Computed values

Ag4PtSe3 (P21/c) was studied in r2SCAN+rVV10, where its volume equals 20.1 Å³ per atom.